Simulation summary

According to GGA-PBEsol, the (010) face of BaI4 (P-1) (15.7-Å-thick slab) has a VBM depth below vacuum of 5.82 eV.